Q: What does r²SCAN give for an O-vacancy complex with 2 N in place of 2 neighboring O, near the interface between amorphous SiO2 and the amorphous InGaZnO4 beneath it (3.3 Å deep in a-InGaZnO4, measured from interface 1) (remark: one site in one model; one charge is only metastable; the glass itself may hold the carrier; includes a wider rearrangement of the stack; the same calculation in HSE06 missed its lab check)?
A: The Et − Ev (+3/+2), a-InGaZnO4 is 2.00 eV.

Task: estimate the r2SCAN with semicore states result for an O atom (bonded to 1 In and 2 Ga at 1.82 to 2.14 Å) (the higher in coupling of 2 such) in amorphous In-Ga mixed oxide with a molar In-to-Ga ratio of 1:5 (pristine structure from quench run 6) (remark: such values missed their lab check; a learned potential made the glass).
Answer: oxygen-17 quadrupolar coupling C_Q 6.29 MHz

Q: What does rev-vdW-DF2 give for the reaction H2O* → OH* + H* on Ir(111) precovered with 7.8 CO per nm² (1.03 nm² cell) (remark: this method missed its lab check on clean surfaces' barriers; the layer rearranges into a higher form than its reference, and a lower one may exist)?
A: The transition-state energy relative to the adsorbed reactant is 0.87 eV, the transition-state energy relative to the separately adsorbed products is 0.51 eV and the transition-state energy relative to the gas-phase reactant is 0.58 eV.

Task: estimate the r2SCAN+rVV10 result for the etch step (*Si)2(*SiH)SiH + HCl(g) → (*Si)2SiHCl + *SiH2 (HCl breaking the Si-Si dimer bond; biaxially strained by +2%) on (2×1) Si(100) with one hydrogen atom chemisorbed on each atom of the surface dimers (A_cell = 1.23 nm²) (remark: this method missed its lab check on barriers).
Answer: ΔE‡ relative to the adsorbed reactants 1.37 eV and overall Ea (max. rise from any state to a later state) 1.37 eV

Task: estimate the r2SCAN+rVV10 result for Bi4/Ag(111) (unreacted with the surface) (remark: this method missed its lab check).
Answer: E(heaped or upright) − E(flat-lying) 1.55 eV

Task: estimate the rev-vdW-DF2 with HSE06 band edges result for C at an interstitial site (C_i) in zircon (ZrSiO4) (using elemental reference phases for the atomic chemical potentials) (remark: a lower state may be missing; not checked against measurements).
Answer: formation energy (EF = Eg/2) 6.46 eV and lowest-formation-energy charge state at midgap 0.00 e

Q: What does DD-PBE0 on HSE06 geometries give for a complex of a Sn atom occupying a Hf lattice site and a S atom occupying an O lattice site (Sn_Hf–S_O) in m-hafnium oxide (charge +1, spin 1/2, on the O site with 3 Hf at a mean 2.08 Å, about C1 symmetry, nucleus: Hf with 6 O at 2.06 to 2.18 Å and 1 S at 2.48 Å, 2.48 Å from the atom with the most spin) (remark: this charge is never the stable one)?
A: The ∫(ρ↑ − ρ↓) dV over the atom's Voronoi cell is -0.002 electrons.

Task: estimate the RPBE-D3//r2SCAN+rVV10 result for BCl3 adsorbate on Ge(111) with a complete Ge–H termination layer (undissociated, 0.80 molecules/nm²) (remark: not checked against measurements).
Answer: adsorption energy, negative when adsorption is favourable -0.25 eV

Q: What does r²SCAN give for an O atom (bonded to 1 In and 3 Zn; 3.13 Å from the defect) at an O vacancy (charge 0; the missing O was bonded to 4 Zn; nearest metals Zn at 1.7 Å, Zn at 1.7 Å, Zn at 1.8 Å, Zn at 2.4 Å and Zn at 3.2 Å) in amorphous In-Zn mixed oxide with a molar In-to-Zn ratio of 1:5 (remark: such values missed their lab check; a learned potential made the glass; the sign means little, as η is near 1)?
A: The oxygen-17 quadrupolar coupling C_Q is 1.85 MHz and the EFG asymmetry parameter η is 0.97.

Q: What does HSE06 ΔSCF give for an N atom (bonded to 4 Ga at 1.89 to 2.04 Å; 1.9 Å from the defect's centre; 1.5 Å into the GaN from the interface at the Ga face (0001) of GaN) at a Ga dangling bond (backed by three N) (charge +1; 1.2 Å into the GaN from the interface at the Ga face (0001) of GaN) in a stack of Al2SiO5 on (0001)-oriented GaN (remark: atoms' shifts narrowly missed their lab check; one small model of the interface)?
A: The change in the same atom's N 1s binding energy on introducing the defect is 1.05 eV.

Task: estimate the r²SCAN result for an O atom (bonded to 2 In and 2 Ga; 2.55 Å from the defect) at an O vacancy (charge 0; the missing O was bonded to 2 In and 2 Ga; nearest metals In at 1.7 Å, Ga at 1.7 Å, In at 2.1 Å, Ga at 2.9 Å and Ga at 3.6 Å) in amorphous In-Ga oxide (In:Ga = 2:1) (remark: such values missed their lab check; a learned potential made the glass; includes a lasting rearrangement of the glass).
Answer: oxygen-17 quadrupolar coupling C_Q 0.73 MHz and EFG asymmetry parameter η 0.48

Task: estimate the r2SCAN molecular dynamics result for a lattice Ga atom given an initial recoil energy in gallium phosphide (GaP) (F-43m, no. 216) (PKA bonded to 4 P, 144-atom supercell, 0 K, recoil along [1 1 0.17], 28° from the direction to a bonded neighbor, impact parameter 0.5 Å relative to the Ga atom 3.8 Å ahead).
Answer: maximum displacement of the primary knock-on atom after a recoil of 20.6 eV 2.95 Å, maximum displacement of the primary knock-on atom after a recoil of 24.8 eV 3.39 Å, maximum displacement of the primary knock-on atom after a recoil of 29.7 eV 3.95 Å, maximum displacement of the primary knock-on atom after a recoil of 32.6 eV 4.34 Å and maximum displacement of the primary knock-on atom after a recoil of 35.7 eV 4.58 Å

Q: What does HSE06 give for a Si dangling bond (backed by two Si and one Ge, a centre of the Pb family) with P in place of the Si near the interface of SiO2 on Si0.5Ge0.5(001) coherently strained to Si (at a depth of 0.9 Å in the Si0.5Ge0.5 from interface 1) (remark: one site in one model; shallow levels aren't counted)?
A: The equilibrium defect charge state across the full band gap of Si0.5Ge0.5 is 0.00 e.

Task: estimate the r²SCAN result for Au on Al's site at the Sb core of the 30° Shockley partial in AlSb (F-43m) (Burgers vector 1/6⟨112⟩, line along ⟨110⟩, glide plane (111), core structure: glide set, with its core atoms paired along the line, one defect per 17.5 Å of line) (remark: this method missed its lab check in Si; includes the potential of a charged line, which depends on the cell).
Answer: defect–dislocation interaction energy, attraction counted as positive, Fermi energy 0.14 eV above the valence band edge 1.05 eV and defect–dislocation interaction energy, attraction counted as positive, Fermi energy 0.78 eV above the valence band edge 0.77 eV

Q: What does harmonic transition-state theory on RPBE//rev-vdW-DF2 give for CH3CH(CH3)OH(ads) → CH3CH(CH2)OH(ads) + H(ads) on Ru(0001) with 0.6 nm⁻² of preadsorbed para-cymene (1.59 nm² cell, cymene: p-cymene) (remark: may be too fast, as any rise to the separated fragments isn't counted; the reactant is unbound in this method, so this means little)?
A: The log₁₀ of the forward rate constant kf (s⁻¹) at 200 °C is 3.0, the log₁₀ of the forward rate constant kf (s⁻¹) at 300 °C is 4.6 and the log₁₀ of the forward rate constant kf (s⁻¹) at 400 °C is 5.7.

Task: estimate the r2SCAN+rVV10 result for a dangling bond of N3≡Si• type near the Si3N4 interface with both polar faces of Al0.25Ga0.75N (5.1 Å into the amorphous Si3N4 from interface 2, the N face, (000-1), of Al0.25Ga0.75N against Si3N4, total charge 0, reaction: among the atoms of Si-H + NH3, a step that breaks Si-H, Si-H and N-H and forms Si-H, Si-H and H-N) (remark: one path at one site in one model; not checked against measurements).
Answer: initial-state energy relative to the isolated neutral passivated site and gas-phase NH3 0.22 eV and energy of the reaction end point, taking the isolated charge-neutral passivated site plus NH3(g) as zero 0.22 eV